First-principles data

Task: estimate the r2SCAN+rVV10 result for monoclinic AgAuS2 (C2/m).
Answer: mean phonon frequency (Ag) 78 cm-1, mean phonon frequency (Au) 111 cm-1 and mean phonon frequency (S) 262 cm-1

Q: What does r2SCAN with spin–orbit coupling give for valence-band holes in beta-Li3BN2?
A: The Seebeck coefficient at 300 K (doping 1e+18 per cm³) is 647 μV/K, the Seebeck coefficient at 300 K (doping 1e+19 per cm³) is 449 μV/K, the Seebeck coefficient at 300 K (doping 1e+20 per cm³) is 254 μV/K and the Seebeck coefficient at 300 K (doping 1e+21 per cm³) is 84 μV/K.

Q: What does DFT (r2SCAN) give for BaZrF6 (P21/c) (at 300 K)?
A: The frequency below which heat is carried in 100 nm grains (50%) is 44 cm-1 and the frequency below which heat is carried in 100 nm grains (90%) is 330 cm-1.

Q: What does r2SCAN with spin–orbit coupling give for valence-band holes in cubic PdIn6Ga2O8 (Fm-3m) (remark: The undoped crystal's own electrons and holes change the coefficient by 10 μV/K or more up to 10¹⁸ per cm³ at 900 K, and the second set's often at heavier doping and lower temperature too. Those values hang on the gap, and on giving electrons and holes the same relaxation time. r2SCAN usually makes a gap too narrow. HSE06 gives these bands a gap of 1.86 eV; The holes are so heavy that they may hop rather than move in bands, which the calculation assumes)?
A: The highest power factor over relaxation time (300 K) is 32 ×10¹⁰ W/(m K² s), the highest power factor over relaxation time (600 K) is 40 ×10¹⁰ W/(m K² s) and the highest power factor over relaxation time (900 K) is 41 ×10¹⁰ W/(m K² s).

Q: What does DFT (r2SCAN) give for hexagonal DyNi4B (P6/mmm)?
A: The phonon energy below which half of the resistivity at 77 K lies is 14 meV.

Q: What does DFT (r2SCAN) give for orthorhombic BaMgSi (Pnma) (for T = 600 K)?
A: The lattice thermal conductivity within one 100 nm grain (a) is 0.95 W/(m K), the lattice thermal conductivity within one 100 nm grain (b) is 1.2 W/(m K) and the lattice thermal conductivity within one 100 nm grain (c) is 0.74 W/(m K).

Task: estimate the r2SCAN with spin–orbit coupling result for n-type carriers in rhombohedral ordered ZnSe0.75S0.25 (R3m).
Answer: Seebeck coefficient at 900 K (doping 1e+18 per cm³) -397 μV/K, Seebeck coefficient at 900 K (doping 1e+19 per cm³) -209 μV/K and Seebeck coefficient at 900 K (doping 1e+20 per cm³) -72 μV/K

Task: estimate the DFT (r2SCAN) result for monoclinic SrMg2Al2N4 (Cm) (for T = 600 K).
Answer: frequency below which heat is carried in 100 nm grains (50%) 174 cm-1 and frequency below which heat is carried in 100 nm grains (90%) 440 cm-1

Task: estimate the r2SCAN+U result for triclinic ZnCrSiO5 (P-1) (remark: has imaginary modes; without LO-TO splitting).
Answer: highest zone-center phonon frequency 977 cm⁻¹

Task: estimate the DFT (r2SCAN) result for Cd2UO5 (C2/c) (remark: without LO-TO splitting).
Answer: highest zone-center phonon frequency 719 cm⁻¹

Task: estimate the r2SCAN+rVV10 result for monoclinic SrBi4S7 (Cm).
Answer: switching barrier upper bound 8.1 meV/atom, polar well depth upper bound -2.9 meV/atom and non-polar reference's energy above the crystal -2.9 meV/atom

Task: estimate the DFT (r2SCAN) result for rhombohedral Rh3Tl2S2 (R-3m).
Answer: resistivity at 300 K (a) 100 μΩ cm and resistivity at 300 K (c) 75 μΩ cm

Q: What does r2SCAN with spin–orbit coupling give for electrons in Cu2CdSnTe4 (I-42m) (remark: The undoped crystal's own electrons and holes change the coefficient by 10 μV/K or more up to 10¹⁹ per cm³ at 300 K, up to 10¹⁹ at 600 K and up to 10²⁰ at 900 K, and the second set's often at heavier doping and lower temperature too. Those values hang on the gap, and on giving electrons and holes the same relaxation time. r2SCAN usually makes a gap too narrow. HSE06 gives these bands a gap of 0.51 eV)?
A: The highest power factor over relaxation time (300 K) is 3.8 ×10¹⁰ W/(m K² s), the highest power factor over relaxation time (600 K) is 10 ×10¹⁰ W/(m K² s) and the highest power factor over relaxation time (900 K) is 16 ×10¹⁰ W/(m K² s).

Task: estimate the DFT (r2SCAN) result for tetragonal YPt5Al2 (I4/mmm).
Answer: highest phonon energy 48 meV

Q: What does DFT (r2SCAN) give for tetragonal SrAu2O4 (I41/a)?
A: The electronic permittivity is 5.84, the ionic permittivity is 3.72, the refractive index is 2.42, the birefringence is 0.350, the reflectance below the gap is 0.172 and the electronic polarisability is 14.5 Å³ per formula unit.

Task: estimate the DFT (r2SCAN) result for monoclinic AuCrS4 (P2/m) (for T = 600 K).
Answer: median free path (heat carriers) 36 nm, median speed (heat carriers) 2.4 km/s and median lifetime (heat carriers) 16 ps